First-principles data

HSE06 (partly with r2SCAN force constants) + T-matrix and Boltzmann transport run on 3C-SiC (F-43m), Be replacing C, neutral, 2 unpaired electrons (remark: the same calculation in r2SCAN missed its lab check; leaves out scattering by the defect's spin or reorientation; may not be converged in the phonon mesh; from a small supercell, whose images affect the defect strongly) finished: lattice thermal conductivity at 300 K for a defect concentration of 1 × 10¹⁷ cm⁻³ = 537 W m⁻¹ K⁻¹, κ_ph (T = 300 K, n_def = 1 × 10¹⁸ cm⁻³) = 504 W m⁻¹ K⁻¹, lattice thermal conductivity (LTC) with 1 × 10^19 defects/cm^3 at T = 300 K = 368 W m⁻¹ K⁻¹, κ_ph (T = 300 K, N_def = 1 × 10²⁰ cm⁻³) = 177 W m⁻¹ K⁻¹